{"compound": "IrRhP6", "space_group": "C2/m", "method": "r2SCAN", "C_abs/V of a small sphere in water (400–700 nm) [μm²/μm³]": 2.6, "C_abs/V of a small sphere in water (700–1350 nm) [μm²/μm³]": 0.27}
{"compound": "PtS2Cl8", "space_group": "P21/c", "method": "r2SCAN+rVV10", "shortest S–Cl distance [Å]": 2.00, "shortest Pt–Cl distance [Å]": 2.33}